Simulation summary

1. TiAl3 (I4/mmm), on the lattice of ZrAl3: PET-OMat-S (machine-learned potential) C44 47.21 GPa, Voigt-Reuss-Hill Poisson ratio ν_VRH 0.204, polycrystalline P-wave velocity 6.690 km s⁻¹, polycrystalline transverse sound velocity 4.080 km s⁻¹, Debye characteristic temperature from elastic data 517.1 K
2. RhAgCu4 (Cm), in the NiAgCu4 lattice: DFT (LDA) density of electronic states g(E) within roughly 0.2 eV on either side of the Fermi level 0.478 states/eV per atom
3. ordered Cd0.5Hg0.5I2 (P-4m2): PBE+D3 mh* (harmonic average over directions) 0.561 m_0, Hill-averaged shear modulus GH 5.33 GPa, aggregate Young's modulus Y (VRH) 14.18 GPa, C11 31.68 GPa, C12 3.74 GPa
4. Li2Pd (P6/mmm): WC density of electronic states g(E) within roughly 0.2 eV on either side of the Fermi level 0.237 states/eV per atom, mean carrier speed at the Fermi energy 8.415 10⁵ m/s
5. H4SnN2F2 (C2/m): GW (G0W0@PBE) calculated band gap 5.54 eV
6. CoVSi4 (R-3m): PET-OMat-S (machine-learned potential) C44 114.8 GPa, Voigt-Reuss-Hill Poisson ratio ν_VRH 0.301, polycrystalline P-wave velocity 7.201 km s⁻¹, polycrystalline transverse sound velocity 3.840 km s⁻¹, Debye characteristic temperature from elastic data 530.4 K
7. ZrTaNb5N7 (Cm): MACE-MPA-0 (machine-learned potential) E_form -1.07 eV/atom
8. ScSi2NbO8 (I-4m2), -2.4% biaxial strain in the (110) plane: LAK mh* (harmonic average over directions) 2.419 m_0, strain energy 14.51 meV per atom, average in-plane stress (tensile positive) -9.023 GPa
9. HfZr2S6, 2D sheet, in-plane uniaxial ε = +0.75%, ⊥ shortest lattice translation: DFT-PBEsol electron affinity (EA) 5.30 eV
10. LaLi (Pm-3m): DFT-PBEsol crystal density 4.377 g/cc, mean nearest-neighbour distance 3.300 Å, lattice parameter a 3.811 Å, Li-site bond length averaged over the 8 nearest neighbours 3.300 Å
11. HgSe (P3121), in the HgS lattice: WC calculated band gap 0.00 eV [measured: unstrained HgSe (F-43m): band gap 0.0 eV (zero-gap material)]
12. Pb4C3Ge (P-4m2): DFT (r2SCAN) density of electronic states g(E) within roughly 0.2 eV on either side of the Fermi level 0.186 states/eV per atom
13. CaI2 (Pnnm), -0.8% uniaxial strain along [010]: HSE06@PBE calculated band gap 4.64 eV [measured: unstrained CaI2 (P-3m1): band gap 6.0 eV]
14. Ti4PtZn (C2/m), on the lattice of Zr4PtZn: DFT-PBEsol density of electronic states g(E) within roughly 0.2 eV on either side of the Fermi level 0.955 states/eV per atom
15. SrZrO3 (Pnma), -3% uniaxial strain along [010], other dimensions held: DFT (LDA) effective mass of electrons 0.64 m_0
16. K2TaVO6 (Fm-3m), in the K2TaNbO6 lattice: hybrid DFT (HSE06) calculated band gap 1.61 eV